First-principles data

Within BEEF-vdW, TiPt9Cu2 in No. 139 (I4/mmm order with 56% unlike pairs) (remark: doubtful: it includes the strain energy of another functional's geometry) is found to have an energy of formation of -0.34 eV per atom.
AgSn in P63/mmc was studied in revTPSS, where its energy of formation equals 0.00 eV per atom.